Q: What does r²SCAN ΔSCF on HSE06+D3(BJ) geometries give for an O atom (bonded to 5 Hf at 2.13 to 2.79 Å; 2.3 Å from the defect's centre; 6.1 Å into the amorphous HfO2 from the interface) at an O vacancy (charge +2; 6.1 Å into the amorphous HfO2 from the interface) in a stack of a-HfO$_{2}$/ML-MoS$_{2}$ (remark: atoms' shifts narrowly missed their lab check; one small model of the interface; includes a wider rearrangement of the stack)?
A: The E$_{B}$ − ⟨E$_{B}$⟩ for O 1s (average taken inside the amorphous HfO$_{2}$ without the defect) is 0.45 eV.

Task: estimate the PBE0-D3(BJ)//ωB97X-D3(BJ) result for the gas-phase dissociative ionization e⁻ + YCl2 → YCl⁺ + Cl + 2 e⁻ (remark: not checked against measurements).
Answer: thermodynamic threshold (T = 0 K) 11.47 eV

Task: estimate the r2SCAN meta-GGA result for an In atom (neighbours O at 2.07, 2.15, 2.18, 2.19 and 2.27 Å; nearest metal In at 3.15 Å; 2.11 Å from the defect) at an O vacancy (charge +1; the missing O was bonded to 2 In and 1 Ga; nearest metals In at 2.0 Å, In at 2.1 Å, Ga at 2.8 Å, Zn at 3.7 Å and Ga at 3.8 Å) in amorphous phase of In-Ga-Zn-O with 2:1:1 cation stoichiometry (remark: a learned potential made the glass; this form is never the stable one in HSE06).
Answer: s-like net spin within the atom's PAW radius 0.018 electrons, on-site p spin magnetisation within the PAW radius 0.018 electrons and d-orbital spin population in the atom's PAW sphere 0.006 electrons

Task: estimate the r²SCAN-D4//ωB97X-D3(BJ) result for the product adduct of the vapor-phase abstraction step TiI4 + CH3 → TiI3 + CH3I (spin-1/2 state) (remark: not checked against measurements).
Answer: enthalpy relative to the separated reactants at 298 K -21.1 kJ/mol

Q: What does RPBE//r²SCAN+rVV10 give for the reaction N(surface) + 3/2 F2(g) → 3 F(surface) + 1/2 N2(g) on TiN(100) from a bare start, with 2.8 N per nm² substituted, each by 3 F (cell area 0.71 nm²) (remark: not checked against measurements; a rebuilt layer, which a real surface needn't reach)?
A: The average ΔE of reaction over the coverage range from zero to the present coverage is -9.82 eV.

Q: What does HSE06 (relaxed in HSE06) give for fluorine substituting for oxygen in amorphous InGaZnO$_{4}$ (O site, pre-defect bonds 1.84/1.88 Å to Ga and 2.03 Å to Zn, E$_{F}$ = E$_{C}$, vs. ½F$_{2}$ and ½O$_{2}$) (remark: a learned potential made the glass; not checked against measurements; one site in one model)?
A: The formation energy in charge state +1 is -0.43 eV.

Task: estimate the PBE0-D3(BJ)//ωB97X-D3(BJ) result for the gas-phase dissociative ionization e⁻ + AlMe2(dmp) → AlMe2⁺ + dmp + 2 e⁻ (dmp: 3-dimethylaminopropyl) (remark: not checked against measurements).
Answer: thermodynamic threshold (T = 0 K) 10.39 eV

Q: What does r2SCAN meta-GGA give for aluminum- and cerium-doped Pca2_1 HfO$_{2}$ with the two dopants on 6.25% and 3.12% of the cation sites respectively and 1.56% of the O sites vacant for charge compensation (zero stress, single Hf$_{29}$Al$_{2}$CeO$_{63}$ SQS cell, homogeneous polarization switching with polar and spacer layers interchanged) (remark: not checked against measurements)?
A: The ΔE between final and initial polarization states, E$_{final}$ − E$_{initial}$, with dopants kept on their original sites is 18.6 meV per formula unit and the P$_{s}$ along c (ΔP/2) is 44.5 μC cm⁻².

Q: What does HSE06 on r²SCAN geometries give for interstitial H (charge 0; as H on metal; nearest metals In at 2.1 Å, Ga at 2.7 Å, In at 2.8 Å, In at 3.2 Å and Ga at 3.2 Å) in amorphous In-Ga oxide (In:Ga = 2:1) (remark: not checked against measurements; a learned potential made the glass; the structure isn't a minimum in HSE06; this form is never the stable one in HSE06)?
A: The rms width of the whole ESR spectrum from In, Ga and H hyperfine coupling is 26.2 mT, the root-mean-square width of the entire electron spin resonance spectrum arising from indium, gallium and hydrogen hyperfine interactions (neglecting the nucleus that broadens it most) is 18.8 mT and the PR_spin (fraction of cell, ≈180 atoms) is 0.018.

Task: estimate the transition-state theory with Eckart tunneling on r²SCAN-D4//ωB97X-D3(BJ) result for the gas-phase reaction Hf(CH3)2Cp2 + HOSiH2OSiH2OH → Hf(OSiH2OSiH2OH)(CH3)Cp2 + CH4 (path: proton relay through the neighboring OH; second reactant: a molecular model of a pair of neighbouring silanols; surface modeled: silica) (remark: not checked against measurements; the direct proton transfer may be lower).
Answer: log10 rate constant (cm3 molecule-1 s-1, 100 °C, high-P limit) -18.0, log10 rate constant (cm3 molecule-1 s-1, 200 °C, high-P limit) -17.9, log10 rate constant (cm3 molecule-1 s-1, 300 °C, high-P limit) -17.9 and log10 rate constant (cm3 molecule-1 s-1, 400 °C, high-P limit) -17.8

Q: What does rev-vdW-DF2//r²SCAN+rVV10 give for the reaction Zn(CH3COO)* + CH3COOH(g) → Zn(CH3COO)2* + H* (on O) at a top Zn atom (originally bonded to 3 O) on bare wz-ZnO(10$\bar{1}$0) (cell area 1.34 nm²) (remark: not checked against measurements; a state may be metastable)?
A: The reaction energy of the ligand's uptake is -1.45 eV.

Q: What does HSE06 hybrid DFT give for an O atom (bonded to 2 Si at 1.62 to 1.64 Å with an angle of 120°; 1.6 Å from the defect's centre; 4.4 Å into the amorphous SiO2 from the interface) at a Si dangling bond (backed by three O) (charge 0; spin moment 1 μB; 4.8 Å into the amorphous SiO2 from the interface) in a stack of SiO2 on Si(111) (remark: one small model of the interface)?
A: The IAO atomic charge of oxygen in the electronic ground state is -0.92 e.

Task: estimate the DD-PBE0 on HSE06 geometries result for Cl on C's site in C (Fd-3m) (charge -1, spin 1, about C2v symmetry, nucleus: C with 4 C at 1.48 to 1.56 Å, 1.48 Å from the atom with the most spin, mean of 4 alike).
Answer: isotropic ¹³C hyperfine coupling constant -10.9 MHz, ¹³C anisotropic hyperfine parameter b (A∥ = a + 2b) 0.53 MHz and Voronoi spin population of the atom -0.001 electrons

Q: What does r²SCAN+rVV10 give for polar Pca2₁ HfO$_{2}$ containing Y on 6.25% of cation sites together with compensating O-site vacancies on 1.56% of O sites ((001) growth plane, 0% biaxial strain, disorder represented by a single quasi-random Hf$_{30}$Y$_{2}$O$_{63}$ supercell)?
A: The V per cation is 33.49 Å^3, the mean anion polar displacement (fluorite reference) is 0.272 Å and the average in-plane normal stress, (σ$_{1}$ + σ$_{2}$)/2, tension positive is 0.1 GPa.

Task: estimate the scalar-relativistic LDA result for an isolated pair of neutral Y and Tl atoms (lowest electronic state found, relative to the separate atoms) (remark: not checked against measurements; lacks spin-orbit coupling, which matters here).
Answer: interatomic potential energy U(r) at r = 1.8 Å 10.90 eV, interatomic potential energy U(r) at r = 2 Å 4.250 eV, interatomic potential energy U(r) at r = 2.2 Å 0.982 eV, interatomic potential energy U(r) at r = 2.4 Å -0.783 eV and interatomic potential energy U(r) at r = 2.6 Å -1.608 eV

Q: What does DFT (PBEsol) give for the band of the umbrella of SiH3 bonded to Si (one mode per cell) at the reacting site after the step Si2H6(g) → Si2H5* + H* (at the two atoms of one dimer (bare Si and bare Ge)) on otherwise H-covered Si(001)-2×1 (2.4 nm² cell) (remark: not checked against measurements; the product may have lower forms; rough, from few k-points)?
A: The IR intensity per cell summed over both in-plane directions is 320 km/mol.

Q: What does HSE06 hybrid DFT give for the point defect Mg$_\text{Si}$ in 4H-SiC (k configuration on the Si sublattice, M(q = -1) = 1 μ_B, M(q = -2) = 0 μ_B) (remark: such barriers missed their lab check, and real ones can be far lower)?
A: The E$_{b}$,n (classical, CC diagram, q = -1 before capture) is 1.32 eV, the electron capture barrier from Marcus theory (initial charge state -1) is 1.78 eV and the Marcus hole-capture barrier, q = -2 is 0.41 eV.

Task: estimate the LAK on r²SCAN geometries result for an O atom (neighbours Ga at 1.83 Å (which has 3 O), In at 2.35 Å (7 O), In at 2.38 Å (7 O), In at 2.45 Å (6 O); 2.94 Å from the defect) at an O vacancy (charge +1; the missing O was bonded to 1 In and 2 Ga; nearest metals Ga at 1.7 Å, Ga at 1.8 Å, In at 2.5 Å, In at 3.5 Å and In at 3.8 Å) in amorphous In-Ga oxide (In:Ga = 1:1) (remark: a learned potential made the glass; this form is never the stable one in HSE06).
Answer: s-like net spin within the atom's PAW radius 0.005 electrons and on-site p spin magnetisation within the PAW radius 0.116 electrons

Task: estimate the r²SCAN+rVV10 result for (2,4-dimethylpentadienyl)(ethylcyclopentadienyl)ruthenium adsorbed on a full inhibitor layer of aniline (bound by aniline → C6H6N* + ½ H2; 1.9 per nm²) on clean Ru(0001) surface (supercell area of 1.57 nm²) (remark: not checked against measurements).
Answer: molecular adsorption energy (negative if bound) -1.09 eV

Q: What does HSE06 on r²SCAN geometries give for an In atom (with a share of the trapped electrons; neighbours O at 2.11, 2.14, 2.26 and 2.27 Å; nearest metal In at 3.11 Å; 1.75 Å from the defect) at an O vacancy holding one H (charge -1; as H on metal; the missing O was bonded to 4 In; nearest metals In at 1.7 Å, In at 1.9 Å, In at 2.2 Å, In at 3.1 Å and In at 3.7 Å) in amorphous phase of In-Ga-Zn-O with 10:1:1 cation stoichiometry (remark: such values missed their lab check, which had only other elements; a learned potential made the glass; it may ionize in a larger cell; metals trap two of the electrons, and in HSE06 such forms are almost never as stable as charge +1)?
A: The ¹¹⁵In nuclear quadrupole coupling constant (C_Q) is 333 MHz and the asymmetry parameter η of the electric field gradient tensor is 0.76.

Task: estimate the PBEsol on r²SCAN geometries result for Mo substituting for Nb in amorphous Ni$_{60}$Nb$_{40}$ (mean of the per-site values) (remark: the same calculation in r2SCAN missed its lab check; a learned potential made the glass; some hops differ from the host atom's; only 2 sites gave a value; sites were chosen for an easy hop of the host's atom).
Answer: vacancy-hop activation energy relative to Nb self-diffusion (migration barrier difference minus binding energy) 0.52 eV

Q: What does B2GP-PLYP-D3(BJ)//ωB97X-D3(BJ) give for the CoI$_{2}$⁻ + O dissociation channel of electron attachment to an isolated CoOI$_{2}$ molecule (remark: not checked against measurements; a ground state's spin is unsure)?
A: The thermodynamic threshold (T = 0 K) is -1.01 eV.

Task: estimate the a collision-limit estimate on ωB97M(2)//PBE0-D3(BJ) result for the gas-phase reaction WCl2(NMe2)4 → WCl(NMe2)4 + Cl (remark: not checked against measurements; the functionals disagree widely).
Answer: log10(k∞,max/s⁻¹) at 200 °C -17.2, log10(k∞,max/s⁻¹) at 300 °C -11.2 and log10(k∞,max/s⁻¹) at 400 °C -7.0

Task: estimate the r2SCAN meta-GGA result for interstitial tungsten diffusion in TiB$_{2}$ (P6/mmm) (remark: not checked against measurements; may not be converged with the cell's size).
Answer: E$_{sol}$ of W at the highest saddle point (μ_W = E$_{bulk}$) 14.93 eV

Q: What does B3LYP-D4/C-PCM with no outer waters give for the [WO$_{2}$Cl$_{2}$(OH)$_{2}$]²⁻ anion in water (dist. oct., spin mult. 1)?
A: The bond distance R(W–Cl) is 2.718 Å, the W–O(oxo) bond distance is 1.744 Å and the W–O$_{OH}$ distance is 1.958 Å.

Task: estimate the DFT (PBEsol) result for GaN (P6$_{3}$mc) (wurtzite phase, under pure shear stress on the (0001) plane in the [2$\bar{1}$$\bar{1}$0] direction).
Answer: shear stress (true) at 21% applied shear strain 15.8 GPa, shear stress (true) at 24.5% applied shear strain 17.1 GPa, shear stress (true) at 28% applied shear strain 17.9 GPa, shear stress (true) at 31.5% applied shear strain 17.9 GPa, shear stress (true) at 33.2% applied shear strain 17.7 GPa and shear stress (true) at 35% applied shear strain 17.2 GPa

Task: estimate the harmonic transition-state theory on RPBE//rev-vdW-DF2 result for Al(CH$_{3}$)$_{2}$Cl* + CuI* → Al(CH$_{3}$)$_{2}$ClI* + Cu* on θ-CuAl$_{2}$(001) (Al termination) (remark: the surface itself rearranges; only an estimate, as no saddle converged).
Answer: log10 of the backward rate constant in site⁻¹ s⁻¹ at 300 °C and unit coverages 7.7

Q: What does scalar-relativistic MP2 give for a pair of neutral Mo and Bi atoms in vacuum (lowest-lying state found, classical elastic scattering, repulsive part of the interaction, vs. relative kinetic energy) (remark: not checked against measurements)?
A: The MTCS at 100 eV is 5.87 Å², the MTCS at 300 eV is 3.73 Å², the MTCS at 1000 eV is 2.12 Å² and the MTCS at 3000 eV is 1.18 Å².

Task: estimate the rev-vdW-DF2 result for an ordered monolayer of the phosphonic acid C18H39O3P (R-PO(OH)2 → RPO3H* + ½ H2, R = octadecyl) on bare Ag(111) (4.63 molecules per nm², 1 per cell) (remark: not checked against measurements).
Answer: reaction energy per molecule relative to the uncoated surface and gas-phase molecules (negative = favorable) -2.48 eV, energy change per unit area on reaction of the gas with the uncoated surface (negative if energy is released) -11.5 eV/nm² and φ (uncoated substrate) 4.77 eV

Q: What does LAK ΔSCF on r²SCAN geometries give for a Ga atom (neighbours O at 1.86, 1.92, 1.94, 1.98 and 2.04 Å; nearest metal In at 3.07 Å; 2.44 Å from the defect) at interstitial H (charge +1; as a hydroxyl; nearest metals Ga at 2.4 Å, In at 2.5 Å, Ga at 2.5 Å, In at 2.5 Å and In at 2.6 Å) in amorphous In-Ga oxide (In:Ga = 3:1) (remark: not checked against measurements; a learned potential made the glass; the structure isn't a minimum in HSE06; without the cell's charged background, about 0.2 eV higher per unit of positive charge)?
A: The Ga 2p core-level binding energy shift relative to the Ga average in the defect-free film is 0.46 eV.

Task: estimate the ωB97X-D3(BJ) result for the gas-phase conversion of NbCl$_{5}$ to Nb(SiH$_{3}$)Cl$_{4}$ via silylation by SiH$_{4}$ with release of HCl.
Answer: length of the newly formed Nb–Si bond in the first product 2.59 Å, MBO(Nb–Si) for the new bond in the first product 0.95, Nb Hirshfeld charge (first product) 0.63 e, d(H–Cl) of the new bond in the second product 1.28 Å and Mayer bond order between the newly bonded H and Cl atoms in the second product 0.99

Task: estimate the transition-state theory on PBEsol with r²SCAN+rVV10's prefactor result for an isolated Co adatom on Au(111) (remark: the same calculation in r2SCAN+rVV10 missed its lab check on barriers; only a scale, as the barrier is under 3 kT).
Answer: hopping rate per path in the easiest direction at 250 °C 2.3e+11 s⁻¹ and hopping rate per path in the easiest direction at 400 °C 4e+11 s⁻¹